Simulation summary

When an ordered monolayer of the phosphonic acid C12H27O3P (R-PO(OH)2 → RPO3H* + ½ H2, R = dodecyl) on bare tetragonal W2N(001), of the β-Mo2N type (3.64 molecules per nm², 2 per cell) is calculated with optB88-vdW on rev-vdW-DF2 geometries (remark: not checked against measurements; noisy by about 0.05 eV), the work function of the uncoated surface is 4.24 eV.
We ran BEEF-vdW on rev-vdW-DF2 geometries on an ordered monolayer of the phosphonic acid C12H27O3P (R-PO(OH)2 → RPO3* + H2, R = dodecyl) on clean Ir(111) single-crystal surface (3.93 molecules per nm², 1 per cell) (remark: not checked against measurements) and found that its work function of the uncoated surface is 5.71 eV.
When an ordered monolayer of the phosphonic acid C8H19O3P (R-PO(OH)2 → RPO3H* + ½ H2, R = octyl) on clean Ti(0001) single-crystal surface (3.85 molecules per nm², 2 per cell) is calculated with r2SCAN+rVV10 on rev-vdW-DF2 geometries (remark: not checked against measurements; r2SCAN+rVV10's magnetism here may be an artefact), the work function of the uncoated surface is 4.62 eV.
When an ordered monolayer of the thiol C11H25NS (R-SH → RS* + ½ H2, R = 11-aminoundecyl) on clean Cu(100) single-crystal surface (4.51 molecules per nm², 2 per cell) is calculated with optB88-vdW on rev-vdW-DF2 geometries (remark: not checked against measurements; noisy by about 0.05 eV), the work function of the uncoated surface is 4.85 eV.